Q: What does HSE06 give for AlGa₂NAs₂ (Imm2) (+2.25% strain along the [100] axis, no transverse cell relaxation)?
A: The calculated bandgap is 0.41 eV.